{"compound": "hexagonal LiBaAs", "space_group": "P6̄m2", "method": "DFT (PBEsol)", "cell parameter a [Å]": 4.481, "c-axis length [Å]": 4.516, "mass density [g cm⁻³]": 4.635, "average nearest-neighbor distance [Å]": 2.869}
{"compound": "cubic Ti₃Pt", "space_group": "Pm3̄n", "observed": "a = 5.033 Å (A15)", "method": "DFT (r2SCAN)", "cell parameter a [Å]": 5.022, "mass density [g cm⁻³]": 8.878, "average nearest-neighbor distance [Å]": 2.585}